Calculated properties

r²SCAN gives the (100) face of lanthanum scandium phosphide LaScP (No. 139) (8.3 Å thin film) a calculated bandgap of 0.0 eV.
MACE-MPA-0 (machine-learned potential) gives the (10-10) surface of Sc2Fe3Cu (P63/mmc) (8.3 Å film) an E_surf of 1.7 J/m^2.
LDA gives a neutral Cl-on-Tl antisite in Tl2PdClBr3 (Amm2) (28-atom cell, from the pure elements) (remark: doubtful: it includes the strain energy of another functional's geometry) a formation energy E_f of 1.9 eV.
r²SCAN predicts that Pd2AgZn intermetallic (No. 123) has a density of states within about 0.4 eV of the Fermi energy of 0.237 states/eV per atom.
r²SCAN gives tin on the antimony site in indium antimonide InSb (No. 156) (sublattice concentration 1/18) a lattice parameter along the a axis of 4.620 Å, a cell length c of 7.609 Å, a ⟨d_NN⟩ (dopant site, 4-fold coordination) of 2.787 Å and a change in average atomic volume of -0.110 %.
HSE06 gives Ca4Ag2Ga (R-3m) a calculated bandgap of 0.0 eV.
r²SCAN predicts that Ti4Cu5Ag intermetallic (No. 65) has a density of states within about 0.4 eV of the Fermi energy of 0.634 states/eV per atom, a spin polarisation near the Fermi level of 1.76 % and a largest atomic spin magnetic moment of 0.567 μB.
PBEsol gives the (010) face of Ti5In intermetallic (No. 65) (12.5 Å thin film) a work function Φ of 4.1 eV.
r2SCAN+SOC gives VZn2Ga (P4/mmm) a density of states within about 0.4 eV of the Fermi energy of 0.325 states/eV per atom.
PBEsol predicts that the (100) face of LaPd5Al2 intermetallic (No. 139) (8.3 Å thin film) has a calculated bandgap of 0.0 eV.
HISS gives the (010) face of lanthanum copper oxide LaCuO3 (No. 57) (12.6 Å thin film) (remark: doubtful: it includes the strain energy of another functional's geometry) an E_surf of 1.1 J/m^2.
r2SCAN+SOC predicts that a neutral molybdenum-site vacancy (site 1 of 3) in tungsten molybdenum nitride WMo5N6 (No. 155) (48-atom simulation cell) has a density of states within about 0.4 eV of the Fermi energy of 0.493 states/eV per atom.